First-principles data

| crystal | system | method | remark | formation energy (against Ir(s), CH4(g), H2O(g) and H2(g)) [eV] |
|---|---|---|---|---|
| Ir(CH3C(O)CHC(CH2)O)(acac) adsorbed on Al/Ir-terminated IrAl(110) | acac: acetylacetonate | rev-vdW-DF2 | this method missed its lab check | 9.74 |